According to HSE06 ΔSCF on r2SCAN+rVV10 geometries, a surface Zn atom (bonded to 3 O, and to O of the adsorbate; 1.6 Å below the adsorbate-free surface's top heavy atom) beside intact adsorbed W(CO)6 on bare amorphous InGaZnO4 (coverage 0.86 per nm²) (remark: its lab check passed, but had no case like this; one small patch, and a learned potential made the glass; its calibration, in a metal, may not carry over; a bond of the surface opens) has a core-level Zn 2p3/2 binding energy (from the vacuum level of the adsorbate-free surface, calibrated to one measured line) of 1027.60 eV. According to r2SCAN+rVV10, a 6-atom Sn cluster on α-cristobalite SiO2(101) with 4.9 F per nm² (lowest flat-lying form) (remark: the flat form isn't level) has a shortest Sn-Sn distance within the cluster of 2.73 Å, a shortest distance to a surface F atom of 3.24 Å, a net Bader charge on the cluster of 0.16 e, a net Hirshfeld spin moment on the cluster of 0.0 μB and an adhesion energy against the free cluster frozen in this shape (positive if bound) of 0.63 eV. At the one-shot HSE06 on r2SCAN+rVV10 orbitals and geometries level, an unsupported 4-cation-layer (100) slab cleaved from ferroelectric o-ZrO2 (Pca21) (P ∥ c, 2 H2O(ads) per face, 26 Å² cell) (remark: not checked against measurements; sensitive to the arrangement of H; the k-mesh can miss a band edge) shows an ionisation energy (mean of both faces) of 7.22 eV, an electron affinity (mean of both faces) of 1.35 eV and a calculated band gap (counting any surface states) of 5.87 eV. According to r2SCAN+rVV10, Ti(OiPr)4 adsorbed on bare Cu(111) (intact molecule, surface coverage 0.67 nm^-2) has a net Bader charge on the adsorbate of -0.09 e and a work function change on adsorption of -1.83 eV. According to ωB97M-V/SMD//B3LYP-D4 with no outer waters and a literature proton hydration energy, the aqueous equilibrium [Cr(H2O)6]²⁺ ⇌ [Cr(OH)(H2O)4]⁺ + H2O + H⁺ (remark: this method missed its lab check; the method's mean absolute error on like measurements is 4.1 log units) has a pKa at 25 °C of 5.2 and a standard Gibbs energy of reaction at 25 °C of 29.4 kJ/mol. At the ωB97X-D3(BJ) level, the abstraction reaction ReF6 + H → ReF5 + HF in the gas phase shows a Hirshfeld charge on the Re in the first product of 0.89 e, a H-F distance (new bond in the second product) of 0.93 Å and a H-F Mayer bond order (new bond in the second product) of 0.97. At the ωB97X-D3(BJ) level, gaseous GeCl2(OEt) (name: dichloro(ethoxo)germanium) shows a Hirshfeld spin population on the ethoxo ligand of 0.15. At the ωB97M-V/SMD//B3LYP-D4 level, the HF-aided breaking of the Si-Si bond by H2O under aqueous conditions in silicon modeled as the cluster SiH2(SiH3)-SiH3 (3 extra explicit H2O, [etchant] = 1 M, direct route, no adduct) (remark: this method missed its lab check) shows a Gibbs energy barrier at 25 °C (largest rise from the reactants or any minimum reached first) of 139.7 kJ/mol, a log10 of the Eyring rate per bond in s⁻¹ (25 °C, 1 mol/L of etchant) of -11.7 and a log10 of the second-order Eyring rate constant per bond in L mol⁻¹ s⁻¹ (25 °C, dilute limit) of -11.7. At the rev-vdW-DF2 level, an ordered monolayer of the sulfonic acid C10H5F17O3S (R-SO3H → RSO3* + ½ H2, R = 1H,1H,2H,2H-perfluorodecyl) on pristine (110) facet of W (2.83 × 10¹⁴ molecules/cm², 1 per cell) (remark: not checked against measurements) shows a reaction energy per molecule (from the uncoated surface and the gas, negative if favourable) of -3.03 eV, a reaction energy per area (from the uncoated surface and the gas, negative if favourable) of -8.6 eV/nm² and a work function of the uncoated surface of 5.08 eV. According to r²SCAN, an O atom (bonded to 3 In; to 4 In without the defect; 3.66 Å from the defect) at an O vacancy (charge 0; the missing O was bonded to 4 In; nearest metals In at 1.7 Å, In at 2.3 Å, In at 2.6 Å, In at 2.7 Å and Ga at 3.4 Å) in amorphous In-Ga-Zn oxide (In:Ga:Zn = 10:1:1) (remark: such values missed their lab check; a learned potential made the glass; it may ionize in a larger cell) has a quadrupole coupling C_Q of ¹⁷O of -3.24 MHz and a field-gradient asymmetry η of 0.87. According to PBEsol, O-doped wurtzite Al0.75Sc0.25N with O on 6.25% of anion sites and charge-compensating vacancies on 2.08% of cation sites ((0001) layer biaxially strained by +2%, one quasi-random Al35Sc12N45O3 structure, one polar domain) (remark: not checked against measurements) has a piezoelectric constant e33 of 2.75 C/m², a piezoelectric constant e31 of -0.60 C/m², a piezoelectric constant e15 of -0.15 C/m² and a piezoelectric constant e31,f of a clamped film of -2.40 C/m². According to r2SCAN+rVV10, one He atom in amorphous Si28B24N54C8H10 cell representing SiBCN with 8 at.% H (static geometry at the minimum-energy site of one simulation cell, centre 3.03 Å from the closest atom of the guest-free glass, closest contact He···H = 3.03 Å) (remark: the glass is a bond-switching model) has a Bader charge of He of -0.01 e, a largest displacement of an atom of the glass of 0.01 Å and a strain energy of the glass of 0.00 eV. At the r2SCAN-D4//ωB97X-D3(BJ) level, dissociative electron capture by gaseous InH2(OH2) to form atomic hydrogen and InH(OH2)⁻ (a loose cluster of fragments) (remark: not checked against measurements) shows a thermochemical threshold energy at 0 K of 1.05 eV. According to harmonic transition-state theory on rev-vdW-DF2, the reaction MoCl4* + Zn* → MoCl3* + ZnCl* on Mo(110) (remark: this method missed its lab check on barriers; only an estimate, as no saddle converged) has a log10 of the forward rate constant in s⁻¹ (200 °C, per site at unit coverages) of 4.2, a log10 of the forward rate constant in s⁻¹ (300 °C, per site at unit coverages) of 5.9, a log10 of the forward rate constant in s⁻¹ (400 °C, per site at unit coverages) of 7.1 and a log10 of the backward rate constant in s⁻¹ (300 °C, per site at unit coverages) of 13.1. At the HSE06-D3//r2SCAN+rVV10 level, TaF5/hydroxylated anatase TiO2(001), terminal OH density 4.7 nm⁻² (intact molecule, surface coverage 0.78 nm^-2) (remark: not checked against measurements; partly dissociated, with a bond stretched by over 18%; the real surface's reconstruction is left out; counts from the monomer, though the vapour can be largely dimers; a bond of the surface opens) shows an adsorption energy (negative if bound) of -2.18 eV. At the harmonic transition-state theory on r2SCAN+rVV10//rev-vdW-DF2 level, the reaction cyclo[C(CH)CHCHCHCH]* → CHCHCHCHCCH* on Si-terminated PtSi(011) (axes b < a < c) (remark: the same calculation in rev-vdW-DF2 missed its lab check on barriers) shows a log10 of the forward rate constant in s⁻¹ (200 °C) of -4.4, a log10 of the forward rate constant in s⁻¹ (300 °C) of -1.1, a log10 of the forward rate constant in s⁻¹ (400 °C) of 1.1 and a log10 of the backward rate constant in s⁻¹ (300 °C) of 0.7. At the harmonic transition-state theory on RPBE//rev-vdW-DF2 level, the reaction Ti(N(CH3)2)2(NH2)Cl* → Ti(N(CH3)2)2(HCl)(NH)* on N/Ti-terminated TiN(100) shows a log10 of the forward rate constant in s⁻¹ (200 °C) of -5.6, a log10 of the forward rate constant in s⁻¹ (300 °C) of -1.8, a log10 of the forward rate constant in s⁻¹ (400 °C) of 0.9 and a log10 of the backward rate constant in s⁻¹ (300 °C) of 13.1. At the a collision-limit estimate on ωB97M(2)//PBE0-D3(BJ) level, the gas-phase reaction NbCl4(OEt) → NbCl4 + OEt (remark: not checked against measurements) shows a log10 of an upper bound on the high-pressure rate constant in s⁻¹ (200 °C) of -17.1, a log10 of an upper bound on the high-pressure rate constant in s⁻¹ (300 °C) of -10.6 and a log10 of an upper bound on the high-pressure rate constant in s⁻¹ (400 °C) of -6.1. At the RPBE//r2SCAN+rVV10 level, the reaction Hf* + 4 Cl* + H2(g) → Hf vacancy + HfHCl3(g) + HCl(g) at a top Hf atom (originally bonded to 4 O and 3 Cl) on chlorinated monoclinic HfO2(-111), with 9.2 Cl per nm² (1.31 nm² cell) (remark: r2SCAN+rVV10 missed its lab check on which materials etch; includes the strain of a crowded layer; may include a rearrangement of the surface) shows an overall reaction energy per atom removed of -0.61 eV. At the ωB97M-V without VV10//ωB97X-D3(BJ) level, gaseous InO2 (name: indium dioxide) shows a dipole moment of 2.93 D. According to harmonic transition-state theory on RPBE//rev-vdW-DF2, the elementary step SiHOC(CH3)(CHC(CH3)(O))* → SiOC(CH3)(CHC(CH3)(O))* + H* over the Ir(211) slab has a log10 of the forward rate constant in s⁻¹ (200 °C) of 4.5, a log10 of the forward rate constant in s⁻¹ (300 °C) of 6.1, a log10 of the forward rate constant in s⁻¹ (400 °C) of 7.2 and a log10 of the backward rate constant in s⁻¹ (300 °C, per site at unit coverages) of -2.2. At the rev-vdW-DF2 level, a vacancy of Sn beside a vacancy of S in free-standing monolayer 1T-SnS2 (remark: one charge is never the lowest in HSE06 (negative U); such values missed their lab check) shows a transition level above valence band (0/-1) of 1.96 eV, a transition level below conduction band (0/-1) of -0.48 eV and a transition level relative to the vacuum level (0/-1) of -4.99 eV. According to RPBE//rev-vdW-DF2, NbBr2 adsorbed on the Si-terminated NbSi2(10-12) surface (remark: the same calculation in rev-vdW-DF2 missed its lab check; the surface itself rearranges) has a formation energy (against Nb(s), HBr(g) and H2(g)) of -2.56 eV. According to HSE06 (partly with r2SCAN force constants) + T-matrix and Boltzmann transport, a palladium substitutional in C [No. 227] (+1 charge state with 1 unpaired e⁻, excluding scattering by free carriers) (remark: the same calculation in r2SCAN missed its lab check on dopants that give free carriers; leaves out scattering by the defect's spin or reorientation; rough, as its spin state depends on the k-points) has a threshold defect concentration (lowering the lattice thermal conductivity at 300 K by 10%) of 1e+18 cm⁻³ and a threshold defect concentration (lowering the lattice thermal conductivity at 300 K by 50%) of 1.4e+19 cm⁻³. At the ωB97X-D3(BJ) level, gaseous In(NHMe) (name: (methylamido)indium) shows a Hirshfeld charge on the In atom of 0.29 e and a Hirshfeld charge on the methylamido ligand of -0.29 e. At the scalar-relativistic ωB97M-V level, the bromine–osmium neutral-atom pair in isolation (CM-frame energies, classical scattering off the repulsive wall of the lowest electronic state found) (remark: not checked against measurements) shows a momentum-transfer cross section (at 100 eV) of 4.86 Å², a momentum-transfer cross section (at 300 eV) of 3.18 Å², a momentum-transfer cross section (at 1000 eV) of 1.80 Å² and a momentum-transfer cross section (at 3000 eV) of 0.998 Å². At the r2SCAN+rVV10 on rescaled rev-vdW-DF2 geometries level, inward diffusion of F at the Al/Ir-terminated IrAl(110) surface (2.0 F atoms/nm², from its most stable site up to 2.15 Å deep to that 2.15 to 4.3 Å deep) (remark: not checked against measurements; a whole plane shifted sideways, so it may depend on the slab's size) shows an overall barrier (without zero-point energy) of 0.73 eV. According to TASK, H_i near the a-SiO2/a-InGaZnO4 interface (site in a-InGaZnO4 at 5.3 Å from interface no. 1, bound to 1 O in the +1 state and to 1 Ga in the -1 state) (remark: one site in one model; shallow levels aren't counted) has a stable charge across the gap of amorphous InGaZnO4 of 1 e. At the PBEsol with spin–orbit coupling + Landauer transport level, the asymmetric 48.2° grain boundary (5 -7 1)/(-1 -1 1) (Σ15) in fluorite AuAl2 (remark: the same calculation in r2SCAN missed its lab check on pure metals' clean boundaries) shows a specific resistance of 1.56 fΩ m², a mean electron reflection probability (incident from the (5 -7 1) grain) of 50.4 %, a mean electron reflection probability (incident from the (-1 -1 1) grain) of 53.2 % and a Landauer conductance per area of 0.3313 ×10¹⁵ S/m². According to PBEsol on rescaled r2SCAN geometries, a free-standing 0.8 nm thick (0001) film of MoP [P-6m2] (5 atomic layers, both faces Mo-terminated, with 5.5 O atoms/nm² adsorbed in an ordered layer on the top face, 300 K, current along [11-20]) (remark: not checked against measurements) has a ballistic conductance per width (Fermi level shifted by -0.2 eV) of 7.60 G₀/nm, a ballistic conductance per width (Fermi level shifted by -0.1 eV) of 7.18 G₀/nm, a ballistic conductance per width (Fermi level shifted by +0.1 eV) of 5.20 G₀/nm and a ballistic conductance per width (Fermi level shifted by +0.2 eV) of 4.70 G₀/nm. According to HSE06 ΔSCF on r2SCAN+rVV10 geometries, a Hf atom (in C6H23HfN6Ti; bonded to 3 N, and to 4 N of the surface) of the adsorbed product of the step Hf-N-H* + Ti(NMe2)4 → Hf-N-Ti(NMe2)3* + HNMe2 (earlier: HfCl4 binds at N-H and loses Cl as HCl, then NH3 replaces the grafted group's Cl with NH2, releasing HCl (three times)) on β-Si3N4(0001) (6.0 NH2/nm², 6.0 NH/nm²) (surface coverage 0.67 nm⁻²) (remark: not checked against measurements; the product may have lower forms; less sure for a transition metal in a compound) has a core-level Hf 4f7/2 binding-energy shift (relative to Hf bonded to 4 Cl in gaseous HfCl4) of -5.22 eV. According to PBE0-D3(BJ)/SMD//B3LYP-D4, the aqueous cleavage of the Si-C bond of Si(OH)3-CH2SiH3 (a cluster model of SiC or SiCO) by HF2⁻ (1 further explicit water, etchant at 1 mol/L, associative path) (remark: this method missed its lab check; B3LYP-D4 and ωB97M-V disagree, so the saddle may be misplaced; with so few waters the separated reactants lie too high, so the etchant seems too reactive) has a Gibbs energy barrier at 25 °C (largest rise from the reactants or any minimum reached first) of 137.8 kJ/mol and a log10 of the Eyring rate per bond in s⁻¹ (25 °C, 1 mol/L of etchant) of -11.3.